Task: estimate the PBEsol result for W on the Nb site in beta-niobium subnitride in P-31m (on 1 of 18 sublattice sites).
Answer: DOS near EF (about ±0.4 eV) 0.450 states/eV per atom

Q: What does PBEsol give for Sr substituting for Ba in BaPd2PAs in P4mm (16.7% Sr) (remark: doubtful)?
A: The DOS near EF (about ±0.4 eV) is 0.397 states/eV per atom.

Q: What does RPBE give for Au on the Ag site (site 2 of 2) in trisilver tetroxide in P2_1/c (8.33% Au doping) (remark: doubtful)?
A: The DOS near EF (about ±0.4 eV) is 0.415 states/eV per atom.

Task: estimate the MS2 result for ordered Zr0.25Ti0.75Si2 in Amm2.
Answer: DOS near EF (about ±0.4 eV) 0.277 states/eV per atom

Q: What does PBEsol give for Au substituting for Ni in B20 NiSi in P213 (25% Au)?
A: The DOS near EF (about ±0.4 eV) is 0.395 states/eV per atom.

Q: What does PBE give for neutral interstitial C in AlB2-type titanium diboride in P6/mmm (supercell of 24 atoms)?
A: The DOS near EF (about ±0.4 eV) is 0.190 states/eV per atom.

Q: What does PBE give for Pb on the Sb site (next to 4 Bi, 2 Sb and 6 Yb) in YbBiSb in Amm2 (on 1 of 12 sublattice sites)?
A: The DOS near EF (about ±0.4 eV) is 1.341 states/eV per atom.

Task: estimate the r2SCAN result for Ta on the vanadium site (next to 4 Si and 10 V) in trivanadium silicide in P4_2/mmc (doped with 8.33% tantalum and biaxially strained by +1.5% in the (001) plane) (remark: doubtful).
Answer: DOS near EF (about ±0.4 eV) 1.072 states/eV per atom

Task: estimate the PBE result for a neutral Al vacancy defect (site 1 of 3) in Pt4CuAl10 in I4/mmm (supercell of 30 atoms).
Answer: DOS near EF (about ±0.4 eV) 0.395 states/eV per atom

Q: What does revPBE give for orthorhombic osmium diboride in Pmmn?
A: The DOS near EF (about ±0.4 eV) is 0.224 states/eV per atom.

Q: What does r2SCAN give for Al substituting for Si (site 6 of 7) in W3MoGeSi7 in Pm (7.14% Al)?
A: The DOS near EF (about ±0.4 eV) is 0.206 states/eV per atom.

Q: What does PBE give for P substituting for As in ThCr2Si2-type BaRu2As2 in I4/mmm (1 in 10)?
A: The DOS near EF (about ±0.4 eV) is 0.406 states/eV per atom.

Q: What does r2SCAN give for Lu substituting for La in LaBC in I4mm (1 in 8)?
A: The DOS near EF (about ±0.4 eV) is 0.192 states/eV per atom.

Q: What does r2SCAN give for rocksalt indium monophosphide (remark: doubtful)?
A: The DOS near EF (about ±0.4 eV) is 0.427 states/eV per atom.

Task: estimate the optB88-vdW result for antifluorite diiridium phosphide.
Answer: DOS near EF (about ±0.4 eV) 0.333 states/eV per atom

Task: estimate the PBE result for the (11-20) surface of SrPtAs in P63/mmc (4.3 Å film) (remark: doubtful).
Answer: DOS near EF (about ±0.4 eV) 0.594 states/eV per atom

Q: What does optB88-vdW give for a neutral Ti vacancy defect in TiHfCN in R3m (supercell of 28 atoms)?
A: The DOS near EF (about ±0.4 eV) is 0.195 states/eV per atom.

Task: estimate the LDA result for Fe on the Mo site in NbMoSe4 in P-6m2 (on 1 of 4 sublattice sites).
Answer: DOS near EF (about ±0.4 eV) 0.544 states/eV per atom, spin polarization near the Fermi level 12.86 %, cell spin magnetic moment 1.383 μB and max. atomic spin moment ms 1.333 μB

Q: What does LDA give for nickel disilicide in Immm (with +2% equibiaxial strain applied parallel to (110))?
A: The DOS near EF (about ±0.4 eV) is 0.299 states/eV per atom.

Q: What does LDA give for hcp elemental magnesium?
A: The DOS near EF (about ±0.4 eV) is 0.386 states/eV per atom.

Q: What does PBEsol give for a neutral C vacancy defect (next to 5 Hf and 1 Ta) in Hf4TaC5 in I4/m (supercell of 30 atoms)?
A: The DOS near EF (about ±0.4 eV) is 0.185 states/eV per atom.

Q: What does PBE give for Hf2Zr3NbN6 in P2/m?
A: The DOS near EF (about ±0.4 eV) is 0.318 states/eV per atom.

Task: estimate the optB88-vdW result for I on the Se site in ordered CdS0.5Se0.5 in R-3m (on 1 of 7 sublattice sites).
Answer: DOS near EF (about ±0.4 eV) 0.078 states/eV per atom

Task: estimate the PBEsol result for a neutral Nb-on-Ta antisite defect in ordered Ta0.5Nb0.5C in P-6m2 (supercell of 32 atoms).
Answer: DOS near EF (about ±0.4 eV) 0.390 states/eV per atom

Task: estimate the LDA result for Cu3Sn in P6_3/mmc.
Answer: DOS near EF (about ±0.4 eV) 0.261 states/eV per atom

Q: What does PBEsol give for Fe12Pt3Pd in I4/mmm?
A: The DOS near EF (about ±0.4 eV) is 1.173 states/eV per atom, the spin polarization near the Fermi level is -32.77 % and the max. atomic spin moment ms is 2.657 μB.

Task: estimate the r²SCAN+rVV10 result for Sn substituting for Ti (site 1 of 4) in Ti2CN in Cmmm (6.25% Sn).
Answer: DOS near EF (about ±0.4 eV) 0.289 states/eV per atom

Q: What does PBE give for Cu2OSe in P-4m2?
A: The DOS near EF (about ±0.4 eV) is 0.419 states/eV per atom, the Voigt–Reuss–Hill shear modulus is 9.79 GPa, the Hill Young's modulus EH is 28.37 GPa, the elastic stiffness c11 is 114.9 GPa, the elastic stiffness c12 is 57.21 GPa and the elastic stiffness c13 is 85.39 GPa.

Q: What does SCAN give for a neutral Te-on-Bi antisite defect in maslovite (PtBiTe) (supercell of 24 atoms)?
A: The DOS near EF (about ±0.4 eV) is 0.467 states/eV per atom.

Q: What does revPBE+SOC give for Pd2AuAgCu2Sn2 in Pm?
A: The DOS near EF (about ±0.4 eV) is 0.369 states/eV per atom.

Q: What does PBE give for Mg3ZnSe4 in Pm-3m (remark: doubtful)?
A: The DOS near EF (about ±0.4 eV) is 0.064 states/eV per atom.

Q: What does r2SCAN give for WReO6 in P4/mmm (remark: doubtful)?
A: The DOS near EF (about ±0.4 eV) is 0.174 states/eV per atom.